Calculated properties

ordered MgSe0.5Te0.5 (I-42d, #122), -2.4% biaxial strain in the (001) plane | DFT-PBEsol (remark: without LO-TO splitting) | top optical phonon: 312 cm-1